DFT (LDA) gives Au1 Hf1 Ni4 (space group F-43m) a ΔE$_{f}$ of -0.5 eV/atom.
GW (G0W0 from r2SCAN) gives Au1 I3 Zn1 (space group C2/m) (remark: doubtful: the cell's symmetry or starting geometry may have kept it from a lower structure) a strong-absorption onset (α = 10 μm⁻¹) of 2.908 eV, a reflectance (589 nm) of 19.01 %, an index of refraction n for 589 nm light of 2.546, an optical extinction coefficient at a wavelength of 589 nm of 0.002, an index of refraction n for 193 nm light of 2.424 and an optical extinction coefficient at a wavelength of 193 nm of 1.106.